DFT (r2SCAN) predicts that La6Sn2N (space group Fm-3m) has a distance between the nearest lanthanum and nitrogen atoms of 2.51 Å and a distance between the nearest lanthanum and tin atoms of 3.62 Å. DFT (r2SCAN) predicts that monoclinic La$_{4}$Al$_{2}$O$_{9}$ (space group P2$_{1}$/c) has a distance between the nearest aluminum and oxygen atoms of 1.74 Å and a distance between the nearest lanthanum and oxygen atoms of 2.33 Å. DFT (r2SCAN) gives hexagonal Nd$_{2}$Tl (space group P6$_{3}$/mmc) a distance between the nearest neodymium and thallium atoms of 3.21 Å and a nearest-neighbour Nd–Nd distance of 3.47 Å. r2SCAN+rVV10 gives BaInSn2Br8 (space group P2/m) a distance between the nearest indium and bromine atoms of 2.87 Å, a distance between the nearest tin and bromine atoms of 2.93 Å and a distance between the nearest barium and bromine atoms of 3.18 Å. DFT (r2SCAN) predicts that tetragonal Ru$_{3}$ZnAl$_{4}$ (space group P4/mmm) has a distance between the nearest ruthenium and aluminum atoms of 2.54 Å and a distance between the nearest zinc and aluminum atoms of 2.66 Å. DFT (r2SCAN) gives tetragonal Na$_{2}$Nb$_{2}$O$_{5}$Cl$_{2}$ (space group I4/mmm) a distance between the nearest niobium and oxygen atoms of 1.89 Å, a distance between the nearest sodium and oxygen atoms of 2.68 Å and a distance between the nearest niobium and chlorine atoms of 2.73 Å. r2SCAN+rVV10 predicts that monoclinic Cm$_{2}$Br$_{5}$ (space group P2$_{1}$/m) has a d$_{NN}$(Cm–Br) of 2.90 Å. r2SCAN+rVV10 gives monoclinic Tl$_{2}$LaInCl$_{6}$ (space group P2$_{1}$/c) a distance between the nearest lanthanum and chlorine atoms of 2.78 Å, a distance between the nearest thallium and chlorine atoms of 3.09 Å and a distance between the nearest indium and chlorine atoms of 3.10 Å. DFT (r2SCAN) gives rhombohedral Gd$_{6}$OsO$_{12}$ (space group R$\bar{3}$) a distance between the nearest osmium and oxygen atoms of 1.94 Å and a distance between the nearest gadolinium and oxygen atoms of 2.22 Å. DFT (r2SCAN) predicts that Ca4Ni3C4N (space group C2/m) has a nearest-neighbour C–C distance of 1.30 Å, a distance between the nearest nickel and carbon atoms of 1.78 Å, a distance between the nearest nickel and nitrogen atoms of 1.81 Å, a distance between the nearest calcium and nitrogen atoms of 2.49 Å and a distance between the nearest calcium and carbon atoms of 2.55 Å. DFT (r2SCAN) predicts that monoclinic Ce$_{3}$Pr$_{2}$TbN$_{6}$ (space group C2/m) has a distance between the nearest cerium and nitrogen atoms of 2.47 Å, a distance between the nearest terbium and nitrogen atoms of 2.52 Å and a distance between the nearest praseodymium and nitrogen atoms of 2.60 Å. DFT (r2SCAN) gives orthorhombic Y$_{2}$CoPtAl$_{4}$ (space group Amm2) a distance between the nearest cobalt and aluminum atoms of 2.43 Å, a distance between the nearest platinum and aluminum atoms of 2.55 Å, a distance between the nearest yttrium and cobalt atoms of 2.80 Å and a distance between the nearest yttrium and platinum atoms of 2.88 Å. DFT (r2SCAN) gives tetragonal Y$_{2}$PdGa$_{12}$ (space group P4/nbm) a nearest-neighbour Ga–Ga distance of 2.41 Å, a distance between the nearest palladium and gallium atoms of 2.54 Å and a distance between the nearest yttrium and gallium atoms of 3.14 Å. r2SCAN+U gives monoclinic Rb$_{3}$U$_{2}$Ge$_{2}$O$_{11}$ (space group P2$_{1}$/c) a distance between the nearest germanium and oxygen atoms of 1.74 Å, a distance between the nearest uranium and oxygen atoms of 1.84 Å and a distance between the nearest rubidium and oxygen atoms of 2.77 Å. r2SCAN+rVV10 gives orthorhombic AgScSnSe$_{3}$ (space group Pnma) a distance between the nearest silver and selenium atoms of 2.57 Å, a distance between the nearest scandium and selenium atoms of 2.69 Å and a distance between the nearest tin and selenium atoms of 2.69 Å. DFT (r2SCAN) gives Fe4Ni15Rh (space group P4/mmm) a distance between the nearest iron and nickel atoms of 2.48 Å, a nearest-neighbour Ni–Ni distance of 2.48 Å and a distance between the nearest nickel and rhodium atoms of 2.50 Å. r2SCAN+rVV10 gives BaLaAuSeS2 (space group Cmcm) a distance between the nearest gold and sulfur atoms of 2.49 Å, a distance between the nearest gold and selenium atoms of 2.69 Å, a distance between the nearest lanthanum and sulfur atoms of 2.93 Å and a distance between the nearest barium and selenium atoms of 3.20 Å. r2SCAN+rVV10 predicts that monoclinic CuSbSe$_{2}$ (space group Cm) has a distance between the nearest copper and selenium atoms of 2.33 Å and a distance between the nearest antimony and selenium atoms of 2.56 Å. DFT (r2SCAN) predicts that monoclinic SrZnF$_{4}$ (space group P2$_{1}$/c) has a distance between the nearest zinc and fluorine atoms of 1.98 Å and a distance between the nearest strontium and fluorine atoms of 2.42 Å. r2SCAN+rVV10 predicts that monoclinic Np$_{2}$H$_{2}$BrCl$_{3}$ (space group Pm) has a distance between the nearest neptunium and hydrogen atoms of 2.25 Å, a distance between the nearest hydrogen and chlorine atoms of 2.83 Å, a distance between the nearest neptunium and chlorine atoms of 2.83 Å and a distance between the nearest hydrogen and bromine atoms of 2.96 Å. DFT (r2SCAN) gives Ca5Pt (space group C2/m) a distance between the nearest calcium and platinum atoms of 2.90 Å and a nearest-neighbour Ca–Ca distance of 3.41 Å. r2SCAN+rVV10 predicts that monoclinic Ta$_{4}$MoSe$_{10}$ (space group Cm) has a distance between the nearest tantalum and selenium atoms of 2.52 Å and a distance between the nearest molybdenum and selenium atoms of 2.57 Å. DFT (r2SCAN) gives monoclinic Ba$_{3}$Zn$_{2}$Si$_{2}$ (space group C2/m) a nearest-neighbour Si–Si distance of 2.46 Å, a distance between the nearest zinc and silicon atoms of 2.54 Å and a distance between the nearest barium and zinc atoms of 3.31 Å. DFT (r2SCAN) predicts that tetragonal RhPtAg (space group P4/nmm) has a nearest-neighbour Rh–Rh distance of 2.65 Å, a distance between the nearest rhodium and platinum atoms of 2.74 Å and a nearest-neighbour Ag–Ag distance of 2.75 Å. DFT (r2SCAN) predicts that ScPtAl (space group Pnma) has a distance between the nearest platinum and aluminum atoms of 2.54 Å and a distance between the nearest scandium and platinum atoms of 2.72 Å. DFT (r2SCAN) gives monoclinic Li$_{2}$Cu$_{2}$PuSe$_{4}$ (space group C2/m) a distance between the nearest copper and selenium atoms of 2.43 Å, a distance between the nearest lithium and selenium atoms of 2.68 Å and a distance between the nearest plutonium and selenium atoms of 2.83 Å. DFT (r2SCAN) gives trigonal Ca$_{2}$Mg$_{12}$Al$_{7}$ (space group P$\bar{3}$) a distance between the nearest magnesium and aluminum atoms of 2.86 Å and a distance between the nearest calcium and aluminum atoms of 3.27 Å. r2SCAN+U gives monoclinic PbCo(SeO$_{4}$)$_{2}$ (space group C2/m) a distance between the nearest selenium and oxygen atoms of 1.63 Å, a distance between the nearest cobalt and oxygen atoms of 2.01 Å and a distance between the nearest lead and oxygen atoms of 2.60 Å. DFT (r2SCAN) predicts that DyCo₁₂B₆ (space group R3̄m) has a distance between the nearest cobalt and boron atoms of 2.01 Å and a distance between the nearest dysprosium and boron atoms of 3.00 Å. r2SCAN+U gives triclinic Cr$_{2}$NbV$_{3}$(PO$_{4}$)$_{6}$ (space group P1) a distance between the nearest phosphorus and oxygen atoms of 1.49 Å, a distance between the nearest niobium and oxygen atoms of 1.91 Å, a distance between the nearest vanadium and oxygen atoms of 1.93 Å and a distance between the nearest chromium and oxygen atoms of 2.09 Å. r2SCAN+rVV10 gives monoclinic SrSn$_{2}$Bi$_{2}$ (space group P2$_{1}$/m) a nearest-neighbour Sn–Sn distance of 2.99 Å, a distance between the nearest tin and bismuth atoms of 3.12 Å, a nearest-neighbour Bi–Bi distance of 3.16 Å and a distance between the nearest strontium and bismuth atoms of 3.50 Å. DFT (r2SCAN) gives monoclinic LiCaGdSe$_{3}$ (space group C2/m) a distance between the nearest lithium and selenium atoms of 2.54 Å, a distance between the nearest gadolinium and selenium atoms of 2.84 Å and a distance between the nearest calcium and selenium atoms of 3.01 Å.